La3Zn3Al (space group C2/m, monoclinic) by r2SCAN -> formation energy -0.37 eV/atom
Sc2Pd5Zn (space group Pbam, orthorhombic) by r2SCAN -> unscreened plasma energy of free electrons 2.02 eV, least unscreened plasma energy over polarisations 1.85 eV, lowest plasmon 9.91 eV, sunlight absorbed by an opaque piece 43 %, daylight through a 10 nm film 13 %, width of hyperbolic range 0.00 eV
Pd5AuSn3 (space group P63/mcm) by r2SCAN -> mean Bader charge (Pd) -0.38 e, mean Bader charge (Au) -0.28 e, mean Bader charge (Sn) 0.73 e
RbP2IO8 (space group C2/m, monoclinic) by r2SCAN -> electron density of states mass 5.6 m_e, effective density of conduction states at 300 K 3.4e+20 per cm³, distance to the next conduction band 0.40 eV, hole mass 2.9 m_e, hole density of states mass 6.4 m_e, effective density of valence states at 300 K 4.1e+20 per cm³
Ca2AgAuBi2 (space group Pm) by r2SCAN+rVV10 -> nearest neighbours (Ca–Au) 2.95 Å, nearest neighbours (Au–Bi) 2.96 Å, nearest neighbours (Ag–Bi) 2.97 Å, nearest neighbours (Ca–Ag) 2.98 Å
Sr2RhCu3As4 (space group P-4m2) by r2SCAN -> nearest neighbours (Cu–As) 2.47 Å, nearest neighbours (Rh–As) 2.51 Å, nearest neighbours (Sr–As) 3.27 Å
LaPt3Al2 (space group P6/mmm, hexagonal) by r2SCAN -> resistivity times mean free path along worst axis 26.8 ×10⁻¹⁶ Ω m²
Ti2Rh3Ir3 (space group Pmmm, orthorhombic) by r2SCAN -> states at the Fermi level per eV per atom of its element (Ti 3d) 0.52, states at the Fermi level per eV per atom of its element (Rh 4d) 0.57, states at the Fermi level per eV per atom of its element (Ir 5d) 0.66